r2SCAN meta-GGA predicts that a Ga atom (bonded to 4 O; to 5 O without the defect; 2.51 Å from the defect) at an O vacancy (charge 0; the missing O was bonded to 3 In and 1 Ga; nearest metals In at 1.5 Å, In at 2.1 Å, Ga at 2.5 Å, In at 2.8 Å and Ga at 3.5 Å) in glassy InGaZnO4 (remark: not checked against measurements; a learned potential made the glass; with the core hole its sign may differ) has an initial-state contribution to the Ga 1s binding energy shift from the average over Ga atoms in the defect-free film of -0.18 eV and a Ga 1s binding energy shift in the initial-state approximation, relative to the same atom without the defect of 0.13 eV.